DFT results

Sb14Te13Se8 in R-3 by r2SCAN+rVV10 → net magnetization 0.00 Bohr magnetons per atom
intermetallic YAu₄Zn₆ in P6̄m2, #187 by r²SCAN → net magnetization 0.00 Bohr magnetons per atom
simonite (TlHgAs₃S₆) by r2SCAN+rVV10 → net magnetization 0.00 Bohr magnetons per atom
tantalum selenide (TaSe₅) in Cmcm, #63 by r2SCAN+D4 → net magnetization 0.00 Bohr magnetons per atom